Crystal & Symmetry & Functional & D$_{calc}$ [g cm⁻³] & Energy above the lowest-energy combination of other phases [meV per atom] & Cohesive energy per atom [eV/atom] & Density of states at the Fermi energy [per eV per atom] \\
\hline
Co$_{4}$Mn$_{2}$Sc$_{3}$Sb$_{5}$ & No. 81 & DFT-r2SCAN & 6.74 & 108 & 4.05 & 0.52 \\